Calculated properties

## tetragonal SrTiO3 (space group I4/mcm)
DFT-HSE06 results
cell parameter a: 5.504 angstrom
lattice parameter c: 7.796 angstrom
expt.: a = 5.51, c = 7.798 Å (tetragonal, below 105 K)

## Sb$_4$SeTe$_5$ (space group Imm2, no. 44), (100)-oriented surface, slab thickness = 8.7 Å
DFT-PBEsol results
work function Φ: 4.23 eV

## titanium cobalt nickel silicide (TiCo$_2$NiSi$_2$) (space group P2$_1$/m, no. 11), neutral C interstitial defect (C$_{i}$), 24-atom cell, chemical potentials of the pure elements
DFT-PBEsol results
defect formation energy: 0.86 eV

## cassiterite (SnO$_2$), P substituting for O (P$_{O}$), x_P = 3.12%
DFT-r2SCAN results
net magnetic moment of the simulation cell (spin only): 1 μB
largest local spin magnetic moment μ$_{spin}$: 0.532 μB

## Y6Al2O (space group Fm-3m), (111) surface, 16.4 Å film
MACE-MPA-0 (machine-learned potential) results
surface energy per unit area: 1.11 J/m^2

## Al$_5$InGa$_2$P$_2$As$_6$ (space group Cm, no. 8)
DFT-PBEsol results
calculated energy band gap: 1.01 eV

## Al3Ga5C6 (space group Pm)
r2SCAN0 results
onset energy of strong light absorption (abs. coeff. 10/μm): 4.371 eV
reflectance (589 nm): 22.46 %
refractive index at 589 nm: 2.802
k at 589 nm: 0.000
refractive index at 193 nm: 3.409
k at 193 nm: 2.384

## barium calcium tin oxide (Ba$_3$CaSn$_2$O$_9$) (space group P$\bar{3}$m1, no. 164), neutral Ba vacancy (V$_{Ba}$) (site 1 of 2), 30-atom cell, chemical potentials of the pure elements
DFT-HSE06 results
remark: doubtful: it includes the strain energy of another functional's geometry
defect formation energy: 11.10 eV